Within r2SCAN+rVV10, the etch step (*N)3SiF + HF(g) + H2O(g) → (*N)2SiF2 + *NH + H2O(g) (HF breaking the Si-N back bond, with H2O as the proton's relay) on amorphous Si₃N₄ functionalized with NH₂ (4.3/nm²) and NH (4.3/nm²) (cleavage of the 1.74 Å bond of the Si initially coordinated by F at 1.61 Å and N at 1.74, 1.74 and 1.75 Å, cell area 1.16 nm²) (remark: not checked against measurements; one patch of a glass that a learned potential made; one site of one small amorphous model; the surface is metastable, as it has a lower form) is found to have a total adsorption energy of the two co-adsorbed reactants (negative for exothermic adsorption) of -1.34 eV.
Within PBEsol on HSE06 geometries, Si_Hf in monoclinic HfO₂ (P2₁/c) (charge -1, spin 1/2, about C1 symmetry, nucleus: Si with 3 O at 1.67 to 1.70 Å, part of the defect and with the most spin) (remark: the isotropic part lacks core polarization) is found to have an isotropic hyperfine interaction with the ²⁹Si nucleus of -1623 MHz and an A_dip(²⁹Si) (A∥ = A_iso + 2A_dip) of -53.7 MHz.
An O atom (bonded to 3 In and 1 Zn at 2.09 to 2.23 Å) in amorphous InGaZnO4 of low density (4.75 g/cm³) (defect-free, quenched sample 5) was studied in DFT (r2SCAN) (remark: such values missed their lab check; a learned potential made the glass; the sign means little, as η is near 1), where its ¹⁷O quadrupolar coupling constant C_Q equals -1.91 MHz and its quadrupolar asymmetry equals 0.99.
Within RPBE//rev-vdW-DF2, the reaction Ru(dmbd)* → Ru* + dmbd* on Ru(0001) (dmbd: 2,3-dimethylbutadiene) (remark: this method puts whole depositions too far uphill) is found to have a ΔE_r (each adsorbed species calculated separately) of 0.63 eV.